Calculated properties

LiYAsH [P4/nmm] was studied in r²SCAN, where its electron mass (in the ab plane) equals 0.20 m_e and its electron mass (along c) equals 17 m_e. Within r2SCAN+rVV10, LiTeO2Cl [P2_1/m] is found to have an electron mass (along b) of 0.48 m_e, an electron mass (at 5° from [10−1]) of 1.5 m_e and an electron mass (at 4° from [101]) of 3.0 m_e. Within r2SCAN+rVV10, InS [R-3m] is found to have an electron mass (in the ab plane) of 0.21 m_e and an electron mass (along c) of 0.15 m_e. As measured, InS (orthorhombic, Pnnm) has an electron mass of 0.4 m_e. Within r2SCAN+U, FrFeMo2O8 [P-3] is found to have an electron mass (in the ab plane) of 2.8 m_e and an electron mass (along c) of 41 m_e. BaAgSb [P6_3/mmc] was studied in r2SCAN+rVV10, where its electron mass (in the ab plane) equals 0.22 m_e and its electron mass (along c) equals 0.99 m_e. BaSrCu2S2F2 [P4mm] was studied in r²SCAN, where its electron mass (in the ab plane) equals 0.37 m_e and its electron mass (along c) equals 4.4 m_e. Within r2SCAN+rVV10, C36H26Cl2N2O8 [P-1] is found to have an electron mass (at 11° from a) of 6.1 m_e and an electron mass (at 12° from c) of 13 m_e. KLaTeSe [R3m] was studied in r2SCAN+rVV10, where its electron mass (in the ab plane) equals 0.60 m_e and its electron mass (along c) equals 0.70 m_e. Within r2SCAN+rVV10, C8H3Cl2FN2 [P2_1/c] is found to have an electron mass (along a) of 6.2 m_e, an electron mass (normal to the ab plane) of 15 m_e and an electron mass (along b) of 21 m_e. Cs4Au2O [C2/m] was studied in r²SCAN, where its electron mass (at 4° from [10−1]) equals 0.32 m_e, its electron mass (along b) equals 0.54 m_e and its electron mass (at 19° from [101]) equals 1.1 m_e. Mn2GeSe4 olivine was studied in r²SCAN, where its electron mass (along b) equals 0.60 m_e, its electron mass (along c) equals 0.81 m_e and its electron mass (along a) equals 1.1 m_e. BaZnBe2(BO3)2F2 [P-3] was studied in r²SCAN, where its electron mass (in the ab plane) equals 0.59 m_e and its electron mass (along c) equals 0.69 m_e. Within r²SCAN, SiO2 [Cmcm] is found to have an electron mass (along c) of 0.61 m_e, an electron mass (along b) of 0.65 m_e and an electron mass (along a) of 0.66 m_e. Measurements on SiO2 (amorphous) find an electron mass of 0.5 m_e (film, tunnelling effective mass, thermally grown thin oxide, Fowler-Nordheim tunnelling). Yb5Ru2O12 [C2/m] was studied in r²SCAN, where its electron mass (at 27° from the normal to the ab plane) equals 43 m_e. Within r²SCAN, BaScHO2 [P3_221] is found to have an electron mass (in the ab plane) of 1.8 m_e and an electron mass (along c) of 2.1 m_e. Within r2SCAN+rVV10, C22H28F2O9 [C2] is found to have an electron mass (along b) of 0.86 m_e. SrCa2(PO4)2 [R-3m] was studied in r²SCAN, where its electron mass (in the ab plane) equals 1.8 m_e and its electron mass (along c) equals 1.4 m_e. Within r²SCAN, KY(NH2)4 [C2/c] is found to have an electron mass (along b) of 0.48 m_e, an electron mass (at 13° from a) of 0.50 m_e and an electron mass (at 13° from the normal to the ab plane) of 0.53 m_e. Within r2SCAN+rVV10, Cs2TaI4Cl2 [C2/m] is found to have an electron mass (at 13° from a) of 3.1 m_e, an electron mass (at 13° from the normal to the ab plane) of 4.8 m_e and an electron mass (along b) of 8.2 m_e. Within r2SCAN+rVV10, C9H10O4 [P-1] is found to have an electron mass (at 25° from the normal to the bc plane) of 1.7 m_e, an electron mass (at 11° from [01−1]) of 7.5 m_e and an electron mass (at 9° from [1−1−1]) of 12 m_e. Within r2SCAN+U+rVV10, C4H16Mn2N2O14P2 [P21/c] is found to have an electron mass (along a) of 4.1 m_e and an electron mass (along b) of 24 m_e. KBiCdCl6 [P-31c] was studied in r2SCAN+rVV10, where its electron mass (in the ab plane) equals 1.0 m_e and its electron mass (along c) equals 6.2 m_e. Within r2SCAN+U, Ba3Nb2VO9 [P-3m1] is found to have an electron mass (in the ab plane) of 0.82 m_e and an electron mass (along c) of 0.97 m_e. Within r2SCAN+rVV10, Mg(NH3)2Br2 [Pnma] is found to have an electron mass (along c) of 0.36 m_e, an electron mass (along a) of 0.36 m_e and an electron mass (along b) of 0.36 m_e.